First-principles data

formula & symmetry & system & method & remark & substitution energy [eV] \\
\hline
Sr2AlNbO6 & No. 225 & iridium replacing aluminum, 1 out of 4 & vdW-DF-cx & doubtful: it includes the strain energy of another functional's geometry & 6.64 \\
Nb6NiAu & No. 200 & platinum replacing nickel, 1 out of 4 & MS-PBEl & doubtful: it includes the strain energy of another functional's geometry & -1.77 \\
MoCu2Al6 & No. 164 & tungsten replacing molybdenum, 1 out of 4 & SCAN & doubtful: it includes the strain energy of another functional's geometry & 0.76 \\
Ni4CuIn & F-43m & Ag substituting for Ni, 1 in 16 & LDA & not the ground state; doubtful: it includes the strain energy of another functional's geometry & 1.08 \\
In3As2Sb & P63mc & Sn substituting for As (site 1 of 2), 1 in 12 & PBEsol & - & 0.91 \\
Ti3Ru & No. 63 & nickel replacing ruthenium, 1 out of 8 & PBEsol & - & 0.74 \\
NbSnS3Se & P3m1 & P substituting for S (site 6 of 6), 1 in 18 & r2SCAN+D3(BJ) & - & 1.40 \\
hexagonal InGaO3 & - & copper replacing gallium, 1 out of 6 & PET-MAD-S 1.6 (machine-learned potential) & - & 4.45 \\
Sc6Cu5Zn & No. 65 & hafnium replacing scandium (next to 7 Cu, 6 Sc and 1 Zn), 1 out of 18 & r2SCAN+SOC & doubtful: it includes the strain energy of another functional's geometry & 0.43 \\
Mg6Pd2Zn & No. 164 & tin replacing magnesium (next to 3 Mg, 3 Pd and 1 Zn), 1 out of 24 & AM05 & doubtful: it includes the strain energy of another functional's geometry & -0.26 \\
Sn3PtS7Se & No. 8 & indium replacing tin (next to 6 S), 1 out of 6 & PET-OMat-S (machine-learned potential) & - & 0.48 \\
HfVCo4 & No. 216 & zirconium replacing hafnium, 1 out of 4 & OFR2 & doubtful: it includes the strain energy of another functional's geometry & 0.20 \\